Simulation summary

| crystal | symmetry | theory | enthalpy of formation [eV per atom] |
|---|---|---|---|
| KRuHCl₆ | #2 | r²SCAN+rVV10 | -1.09 |